Simulation summary

- Ag$_{2}$HgGeTe$_{2}$S$_{2}$ in No. 5: r2SCAN meta-GGA net spin moment 0.00 μ_B/atom
- NaZr$_{3}$N$_{4}$ in No. 65: r2SCAN meta-GGA net spin moment 0.00 μ_B/atom
- Ba$_{11}$Sr$_{4}$PdO$_{16}$ in No. 139: GGA-PBEsol net spin moment 0.00 μ_B/atom
- MoIr$_{3}$ in No. 221: r2SCAN meta-GGA net spin moment 0.10 μ_B/atom
- MgHgCd$_{2}$Te$_{4}$ in No. 121: r²SCAN+rVV10 net spin moment 0.00 μ_B/atom
- chalcopyrite cadmium germanium phosphide: optB86b-vdW net spin moment 0.00 μ_B/atom
- SrCu in P63/mmc: vdW-DF-cx net spin moment 0.00 μ_B/atom
- orthorhombic yttrium tungstate: r2SCAN meta-GGA net spin moment 0.00 μ_B/atom